cubic KTaF$_{6}$ in Fm$\bar{3}$m by PBEsol => net moment 0.00 μB/atom
rhombohedral TlLuSe$_{2}$ in R$\bar{3}$m by r2SCAN+rVV10 => net moment 0.00 μB/atom
rhombohedral Na$_{2}$Mg(CO$_{3}$)$_{2}$ in R$\bar{3}$m by r2SCAN => net moment 0.00 μB/atom
Heusler ScPd$_{2}$Al by PBEsol => net moment 0.00 μB/atom